First-principles data

AlMoV6 (Amm2)
functional: r2SCAN+rVV10
D(E) averaged from about 0.4 eV below to about 0.4 eV above EF: 1.063 states/eV per atom

WPtAu (P4/nmm)
functional: optB88-vdW
D(E) averaged from about 0.2 eV below to about 0.2 eV above EF: 0.438 states/eV per atom

(1 0 0) orthorhombic FeLuO3 surface, 11.0 Å thin film
functional: HSE
electron affinity: 3.67 eV

CuAuBa2 (Amm2)
functional: GGA-PBEsol
volume per atom: 31.4 Å^3/atom